First-principles data

compound	symmetry	method	shortest center-to-vertex distance in the P coordination polyhedron [Å]	longest P–X distance (X = first-shell neighbor) [Å]
In4NSbPAs	Cm	r²SCAN	2.548	2.593